Task: estimate the B3LYP-D4/C-PCM result for the first transition state in the aqueous cleavage of the W-O bond of WO2(OH)-OWO2OH (a cluster model of WO3) by F⁻ (1 further explicit water, etchant at 1 mol/L, a path on which the metal first binds the new group; at this point: W-F forms and H transfer).
Answer: r(W–O_leaving) 1.839 Å, magnitude of the imaginary frequency ν‡ 59 cm^-1, d(W–F) of the forming bond 3.030 Å and angle θ between the incipient bond and the bond to the leaving group (LG) 76 degrees

Q: What does ωB97X-D3(BJ) give for the gas-phase reaction WF6 + Si(OOH)(OSiH3)3 → W(OOSi(OSiH3)3)F5 + HF (second reactant: a molecular model of a hydroperoxide; surface modeled: silica) (remark: the new group bends back onto the metal, which a surface may not allow)?
A: The newly formed W–O bond distance in product 1 is 1.94 Å, the MBO of the newly formed W–O bond in product 1 is 0.97 and the W Hirshfeld charge (first product) is 0.90 e.

Q: What does B3LYP-D4/C-PCM give for the second intermediate in the aqueous cleavage of the W-O bond of WO2(OH)-OWO2OH (a cluster model of WO3) by H3PO4 (no further explicit waters, etchant at 1 mol/L, a path on which the metal first binds the new group; at this point: with the bond whole and a new group other than water on the metal)?
A: The r(W–O_leaving) is 1.923 Å.